Computed values

crystal  space group  case  method  result
Mg3Ge2Te6  P-31c  -  DFT-HSE06  E_f -0.6 eV/atom
Sr₂Te₇O₁₆  #1  -  DFT-r2SCAN  shear modulus G 15 GPa; tensile modulus 37 GPa
Y₁₀AuP₅S₄  #123  -  DFT-r2SCAN  bandwidth of hyperbolic dispersion 0.00 eV; C* 9; CIELAB L* 54; CIELAB a* -2; b* color value (+ yellow, − blue) -8; smallest principal value of ħω_p 2.25 eV
TiVMn₃Fe₄Si₃  #156  -  DFT-r2SCAN  net magnetization 0.2 μB per atom
Pd3TeO6  C2/m  temperature: 900, bands: hse06, carriers: electrons, doping: 19  AMSET without the carriers' screening of phonons (r2SCAN's bands fitted to HSE06's, with spin-orbit coupling)  Seebeck coefficient calculated with AMSET at 900 K and an electron concentration of 10¹⁹ cm⁻³ -465 μV/K; peak n-type thermoelectric power factor S²σ at 900 K from AMSET 9.9 μW/(cm K²); (S²σ)_max along the best-performing axis (n-type, T = 900 K, AMSET) 14.8 μW/(cm K²); AMSET peak σS² along the most favourable axis divided by σS² along the least favourable axis at equal n-type doping and 900 K 2.1; peak n-type ZT at 900 K with an assumed lattice thermal conductivity 0.62
Be2NiO3  P-4m2  -  DFT-r2SCAN  electronic contribution to the dielectric constant from r2SCAN 6.40
Zr₂CN  #141  -  DFT-r2SCAN  red-green coordinate a* minus yellow-blue coordinate b* 14
InBi  #123  (112)-oriented surface  DFT-r2SCAN  surface formation energy 0.1 J/m^2
YZr₂N₃  #129  spin-orbit: if heavy  r2SCAN with the coupling to phonons  γ (r2SCAN, with SOC correction if any) 6.49 mJ/(mol K²)
In₃GaBi₄  #215  -  DFT-r2SCAN  principal plasma energy ratio ħω_p,mid/ħω_p,max 1; flat-surface absorptance averaged over the solar spectrum 46 %; luminous transmittance in daylight (200 nm film) 0.00 %; −ε1/ε2 at 555 nm 0.00; reflectivity R(λ = 555 nm) 54 %; reflectance difference between polarizations at 555 nm 0 points
ZnGa₂SiN₄  #31  -  DFT-r2SCAN  net magnetization 0.0 μB per atom
Ag₄Sn₃  #166  -  DFT-PBEsol  net magnetization 0.0 μB per atom
BaAlGe  P63/mmc  (20-23) surface  DFT-r2SCAN  surface formation energy 0.7 J/m^2
Sc3ZnN  Pm-3m  (310) surface  DFT-PBEsol  surface formation energy 1.8 J/m^2
FeZnGa₂  #136  -  DFT-r2SCAN  E_f 0.0 eV/atom
LuSc₃Se₄  #221  -  r2SCANh  ρ 6.26 g cm⁻³; energy above the lowest-energy combination of other phases 49 meV/atom